First-principles data

We ran rev-vdW-DF2 on splitting of chemisorbed SiI4 into adsorbed SiI3 and an iodine adatom on Si-terminated Mo5Si3(110) (remark: the barrier may be too low, as DFT didn't follow the whole path; it probably has a faster way to split) and found that its d(Si–I) at the transition state for the bond being cleaved is 3.23 Å, its imaginary frequency of the transition state (magnitude, rigid slab) is 26 1/cm, its q_ads(TS), net Bader charge is -0.72 e and its ZPE difference between transition state and initial state is -0.02 eV.